First-principles data

Crystal  Symmetry  Theory  Remark  Mixing enthalpy with respect to Fm$\bar{3}$m CdO and Fm$\bar{3}$m ZnO [meV per atom]
ordered Zn$_{0.75}$Cd$_{0.25}$O  Pm$\bar{3}$m  PBEsol  doubtful: it includes the strain energy of another functional's geometry  91.86